Computed values

Task: estimate the the study of adsorption in HSE06+D4 (starting from r2SCAN's structures) result for the (10-10) surface plane of SrCu₂Al₃ [P6/mmm].
Answer: HSE06-D4 Ead of S -2.44 eV

Q: What does the study of adsorption in HSE06+D4 (starting from r2SCAN's structures) give for the (1 1 1) surface plane of Cu₇Ag [Fm-3m] (remark: on one of two sides that nearly tie)?
A: The HSE06-D4 Ead of S is -1.58 eV.

Task: estimate the the study of adsorption in HSE06+D4 (starting from r2SCAN+rVV10's structures) result for the (0 1 0) surface plane of Ba₂SnTe₃ [C2/c].
Answer: HSE06-D4 Ead of S 0.08 eV

Task: estimate the the study of adsorption in HSE06+D4 (starting from r2SCAN+rVV10's structures) result for the (10-14) surface plane of ordered GeTe₀.₅Se₀.₅ [R-3m].
Answer: HSE06-D4 Ead of S 0.38 eV

Task: estimate the the study of adsorption in HSE06+D4 (starting from r2SCAN's structures) result for the (3 1 0) surface plane of MgZr₄N₅ [I4/m].
Answer: HSE06-D4 Ead of S -1.71 eV

Q: What does the study of adsorption in HSE06+D4 (starting from r2SCAN's structures) give for the (0001) surface plane of Pt₂Ag [P-3m1]?
A: The HSE06-D4 Ead of S is -1.627 eV.

Task: estimate the the study of adsorption in HSE06+D4 (starting from r2SCAN+rVV10's structures) result for the (0 0 1) surface plane of Sc₁₀Se₁₉ [P4₂/n].
Answer: HSE06-D4 Ead of S -0.75 eV

Q: What does the study of adsorption in HSE06+D4 (starting from r2SCAN's structures) give for the (1 1 1) surface plane of SmCu₄Ag [F-43m]?
A: The HSE06-D4 Ead of S is -3.10 eV.

Task: estimate the the study of adsorption in HSE06+D4 (starting from r2SCAN's structures) result for the (0 1 0) surface plane of ZnAlAsSe [Pmn2₁].
Answer: HSE06-D4 Ead of S 0.76 eV

Task: estimate the the study of adsorption in HSE06+D4 (starting from r2SCAN's structures) result for the (0 1 0) surface plane of SrPdIn [Pnma].
Answer: HSE06-D4 Ead of S -2.222 eV

Q: What does the study of adsorption in HSE06+D4 (starting from r2SCAN+rVV10's structures) give for the (10-10) surface of Ca3AsP2 [P-62m]?
A: The HSE06-D4 Ead of S is -1.59 eV.

Task: estimate the the study of adsorption in HSE06+D4 (starting from r2SCAN's structures) result for the (1 1 0) surface plane of B3 beryllium telluride.
Answer: HSE06-D4 Ead of S 0.10 eV

Task: estimate the the study of adsorption in HSE06+D4 (starting from r2SCAN's structures) result for the (1 1 0) surface plane of chalcopyrite BeSnAs₂.
Answer: HSE06-D4 Ead of S -0.34 eV

Q: What does the study of adsorption in HSE06+D4 (starting from r2SCAN's structures) give for the (20-1) surface of SrPd3Bi2 [C2/m]?
A: The HSE06-D4 Ead of S is -1.54 eV.

Task: estimate the the study of adsorption in HSE06+D4 (starting from r2SCAN+rVV10's structures) result for the (1 0 1) surface plane of ordered AgAlTe₀.₅Se₁.₅ [C2].
Answer: HSE06-D4 Ead of S 0.02 eV

Q: What does the study of adsorption in HSE06+D4 (starting from r2SCAN's structures) give for the (1 0 1) surface plane of Pd₃Ge [I4/mcm] (slab: large)?
A: The HSE06-D4 Ead of S is -1.178 eV.

Q: What does the study of adsorption in HSE06+D4 (starting from r2SCAN's structures) give for the (0 0 1) surface plane of stannite copper cadmium tin sulfide [I-42m] (slab: large)?
A: The HSE06-D4 Ead of S is 1.14 eV.